First-principles data

Formula & Space group & System & Theory & Remark & Result \\
\hline
O2 Zr1 & Pca2$_1$, #29 & S$_\text{O}$ center, on the 4a site with 3 Zr + 1 O neighbours at a mean 2.23 Å & DD-RSH-CAM & - & zero phonon line (hole capture at charge -1) 5.74 eV; relaxation energy (hole capture at charge -1) 1.11 eV; mean phonon energy (hole capture at charge -1) 58 meV; classical barrier to nonradiative capture (hole capture at charge -1) 4.82 eV; emission peak if radiative (hole capture at charge -1) 4.63 eV; emission width at 300 K (hole capture at charge -1) 0.66 eV \\
sinoite (Si$_2$ON$_2$) & - & Mn$_\text{i}$ center & r²SCAN with HSE06 band edges & a lower state may be missing; an unsure finite-size correction & zero phonon line (hole capture at charge +1) 3.50 eV; relaxation energy (hole capture at charge +1) 0.90 eV; mean phonon energy (hole capture at charge +1) 73 meV; classical barrier to nonradiative capture (hole capture at charge +1) 1.88 eV; emission width at 300 K (hole capture at charge +1) 0.64 eV \\
alpha-TeO$_2$ & P4$_1$2$_1$2, #92 & N$_\text{O}$ center & r²SCAN with HSE06 band edges & this method missed its lab check on levels & zero phonon line (electron capture at charge 0) 2.87 eV; relaxation energy (electron capture at charge 0) 1.04 eV; mean phonon energy (electron capture at charge 0) 44 meV; lower bound on the Huang Rhys factor (electron capture at charge 0) 23.5; classical barrier to nonradiative capture (electron capture at charge 0) 0.81 eV; emission width at 300 K (electron capture at charge 0) 0.61 eV \\
cubic ZnSe & - & Zr$_\text{Zn}$ center & r²SCAN with HSE06 band edges & - & zero phonon line (hole capture at charge +1) 1.35 eV; relaxation energy (hole capture at charge +1) 0.32 eV; mean phonon energy (hole capture at charge +1) 25 meV; lower bound on the Huang Rhys factor (hole capture at charge +1) 12.8; classical barrier to nonradiative capture (hole capture at charge +1) 0.85 eV; emission width at 300 K (hole capture at charge +1) 0.31 eV \\